Computed values

In₄SrBa₃O₁₀ (P4₂/mmc) | r²SCAN | density 6.48 g/cm³ | energy above competing phases 51 meV/atom | cohesive energy 4.85 eV/atom
Ta₆Hf₂₀KC₂₄Se₄ (P2/m) | r²SCAN | density 11.71 g/cm³ | energy above competing phases 42 meV/atom | cohesive energy 7.76 eV/atom | states at Fermi level 0.18 per eV per atom
KSiF₅ (Cm) | r²SCAN+rVV10 | density 2.19 g/cm³ | energy above competing phases 43 meV/atom | cohesive energy 4.85 eV/atom
Ga₃BAs₄ (Pmn2₁) | r²SCAN | density 5.36 g/cm³ | energy above competing phases 79 meV/atom | cohesive energy 3.57 eV/atom